Computed values

## RuRh4 (10-11) surface (R-3m, #166), 4.6 Å film
DFT-PBEsol results
surface energy σ: 2.87 J m-2